Computed values

crystal; symmetry; system; method; remark; result
clean (111) surface of aluminum; -; band of the symmetric Ru-C stretch of CH bonded to two C and Ru (one mode per cell) at the reacting site after the step RuCp2 → Ru(C5H5)* + C5H5*, simulation cell of 1.1 nm²; r²SCAN+rVV10; "such values missed their lab check in r2SCAN+rVV10; the product may have lower forms"; "harmonic frequency 315 cm⁻¹; harmonic vibrational frequency upon H-to-D isotopic substitution 305 cm⁻¹"
zinc-blende SiGe; F-43m; P on Ge's site next to Sb on Si's site, an ordered alloy, charge 0, C3v symmetry, local vibrational mode: the only one, 2-fold degenerate; r²SCAN; -; "harmonic vibrational frequency 477 cm⁻¹; vibrational wavenumber in the harmonic approximation using a cell with 64 sites and a single k point 463 cm⁻¹"
(10-10) face of beta-Si3N4 carrying 4.5 NH2 sites and 4.5 NH sites per nm²; -; band of the antisymmetric N-H stretch of hydrogen-bonded NH2 bonded to Si (one mode per cell) at the reacting site after the step N-H* + SiMe3(NMe2) → N-SiMe3* + HNMe2, simulation cell of 1.3 nm²; HSE06-D3(BJ); "such values missed their lab check in r2SCAN+rVV10; the product may have lower forms"; harmonic frequency 3602 cm⁻¹
alpha-GaN; -; nitrogen–boron defect pair (N_i–B_Ga), charge 0, Cs symmetry, local vibrational mode: the highest of 10, an asymmetric N-N-B stretch; HSE06 at r²SCAN's lattice; -; harmonic vibrational frequency 1359 cm⁻¹
(001) face of germanium (2×1 structure, rest of the surface covered with H); -; "band of the symmetric stretch of H bonded to B and Ge (mixed with the antisymmetric stretch of H bonded to B and Ge; one mode per cell) at the reacting site after the step B2H6(g) → BH3* + BH3(g) (at the two atoms of one dimer (bare Ge and bare Ge)), simulation cell of 2.6 nm²"; r²SCAN+rVV10; the product may have lower forms; "harmonic frequency 1537 cm⁻¹; harmonic vibrational frequency upon H-to-D isotopic substitution 1105 cm⁻¹"
α-cristobalite SiO2(101) surface with 4.9 single silanol groups per nm²; -; band of the O-H stretch of weakly hydrogen-bonded OH bonded to Si (one mode per cell) at the reacting site after the step O-H* + Hf(MeCp)2Me(OMe) → O-Hf(MeCp)Me(OMe)* + MeCpH, simulation cell of 1.6 nm²; rev-vdW-DF2; "such values missed their lab check in r2SCAN+rVV10; the product may have lower forms"; harmonic frequency 3591 cm⁻¹
clean (110) surface of molybdenum; -; "band of the rock of CH3 bonded to N (the 2nd highest in wavenumber of 4 such; one mode per cell) at the reacting site before the step NMe2* → NMe* + CH3* (earlier: NMe2 is adsorbed alone), simulation cell of 1.1 nm²"; rev-vdW-DF2; such values missed their lab check in r2SCAN+rVV10; harmonic frequency 1089 cm⁻¹
alpha-Al2O3; R-3c; silicon–germanium defect pair (SiAl–GeAl), charge -2, C3 symmetry, local vibrational mode: the 2nd highest of 2; HSE06 at r²SCAN's lattice; "its lab check passed, but had no case like this; may lie within the host's longitudinal optical band"; harmonic vibrational frequency 914 cm⁻¹
AlN(10-10) surface with each top-layer Al capped by one NH2 and each top-layer N by one H; -; band of the antisymmetric Al-N stretch of NH bonded to three Al (one mode per cell) at the reacting site after the step N-H* + Hf(NEtMe)4 → N-Hf(NEtMe)3* + HNEtMe, simulation cell of 0.9 nm²; rev-vdW-DF2; the product may have lower forms; harmonic frequency 669 cm⁻¹
otherwise H-passivated (110) surface of Si; -; band of the Si-H stretch of SiH bonded to three Si (one mode per cell) at the reacting site after the step Si2H6(g) → SiH3* + SiH3* (at two bonded surface atoms (bare Si and bare Ge)), simulation cell of 1.3 nm²; r²SCAN+rVV10; the product may have lower forms; "harmonic frequency 2170 cm⁻¹; anharmonic wavenumber estimated from a Morse potential 2091 cm⁻¹; harmonic vibrational frequency upon H-to-D isotopic substitution 1560 cm⁻¹"
Ru(0001) with a (2×2) O adlayer at quarter-monolayer coverage in hcp hollows; -; "band of the Ru-F stretch of F bonded to Ru and W (mixed with the skeletal bend at W bonded to five F and O; 2 modes per cell) at the reacting site after the step WF6 → WF5* + F*, simulation cell of 1.0 nm²"; GGA-PBEsol; "such values missed their lab check in r2SCAN+rVV10; the product may have lower forms"; intensity-weighted band centre (harmonic) 318 cm⁻¹
ferroelectric orthorhombic HfO2; -; silicon–nitrogen defect pair (SiHf–NO), charge +1, at a 3-fold site of O, C1 symmetry, local vibrational mode: the highest of 3, shared by the defect's N and Si; RPBE at r²SCAN's lattice; its lab check passed, but had no case like this; harmonic vibrational frequency 918 cm⁻¹
amorphous InGaZnO4 surface model (OH coverage = 6.9 nm⁻²); -; "band of the Ga-O stretch of OH bonded to Ga (the lower in wavenumber of 2 such; one mode per cell) at the reacting site before the step O-H* + Si(OEt)4 → O-Si(OEt)3* + EtOH, simulation cell of 1.2 nm²"; GGA-PBEsol; "such values missed their lab check in r2SCAN+rVV10; one small patch, and a learned potential made the glass"; harmonic frequency 607 cm⁻¹
cubic Y2O3; Ia-3; interstitial O next to interstitial O, charge -2, C1 symmetry, local vibrational mode: the highest of 4, mainly a stretch of O-O; PBEsol at r²SCAN's lattice; its lab check passed, but had no case like this; harmonic vibrational frequency 891 cm⁻¹
(-111)-oriented monoclinic ZrO2 with a bare surface; -; "band of the antisymmetric deformation of CH3 bonded to N (mixed with the umbrella of CH3 bonded to N; the lower in wavenumber of 2 such; one mode per cell) at the reacting site after the step SiMe3(NMe2) → SiMe3* + NMe2*, simulation cell of 1.3 nm²"; rev-vdW-DF2; "such values missed their lab check in r2SCAN+rVV10; the product may have lower forms"; harmonic frequency 1428 cm⁻¹
ordered Hf0.5Zr0.5O2; Pc; strontium–silicon defect pair (SrHf–SiHf), polar orthorhombic phase, Hf and Zr in alternate (001) planes, charge -2, C1 symmetry, local vibrational mode: the 3rd highest of 3, mainly a stretch of O-Si; r²SCAN; "its lab check passed, but had no case like this; may lie within the host's longitudinal optical band"; "harmonic vibrational frequency 820 cm⁻¹; ω_harm (defect ²⁸Si → ³⁰Si) 814 cm⁻¹; ω_harm (¹⁶O→¹⁸O, one O at 1.67 Å from defect Si) 795 cm⁻¹"